Simulation summary

| Crystal | Space group | Case | Functional | Average strain perpendicular to the loading direction [%] |
|---|---|---|---|---|
| Y2OTe2 | P-6m2 | [0001] axis strained uniaxially by -1% | DFT (r2SCAN) | 0.133 |
| Sr3MgPtO6 (strontium magnesium platinum oxide) | R-3c | [1-100] axis strained uniaxially by -0.8% | DFT (LDA) | 0.216 |
| Mg2SSe | P3m1 | [0001] axis strained uniaxially by -1% | DFT (PBEsol) | 0.326 |
| TiMoAl6 | P4/mmm | +1% uniaxial strain along [001] | DFT (PBE) | -0.159 |
| proustite (Ag3AsS3) | - | [0001] axis strained uniaxially by +3% | DFT (PBEsol) | -1.106 |
| LaGdO2S | P3m1 | [11-20] axis strained uniaxially by -1.5% | DFT (PBE) | 0.473 |
| MnPtGa | P63/mmc | +1% uniaxial strain along [1-100] | DFT (PBEsol) | -0.378 |
| 6H-BaTiO3 | - | [1-100] axis strained uniaxially by +2% | DFT (PBE) | -0.455 |
| LiFe2ZnAs2 (lithium iron zinc arsenide) | P4mm | [001] axis strained uniaxially by -1% | DFT (PBE) | 0.248 |
| tetragonal Ru2Si3 | P-4c2 | [001] axis strained uniaxially by -1.5% | DFT (PBEsol) | 0.433 |
| In2GaPSb2 | I-4m2 | [001] axis strained uniaxially by -2% | DFT (r2SCAN) | 0.681 |
| Sc3InAlN5 | R3m | +1% uniaxial strain along [1-100] | DFT (PBE) | -0.233 |
| SnSi4C5 | P3m1 | [11-20] axis strained uniaxially by +1.5% | DFT (PBEsol) | -0.249 |
| layered hexagonal AlN | P63/mmc | [0001] axis strained uniaxially by -1.2% | DFT (PBE) | 0.306 |
| ScCu2GaO4 (scandium copper gallium oxide) | P-3m1 | [0001] axis strained uniaxially by +1.6% | DFT (PBEsol) | -0.553 |
| BiSbTe3 | R3m | [1-100] axis strained uniaxially by +0.75% | PBE+D3(BJ) | -0.247 |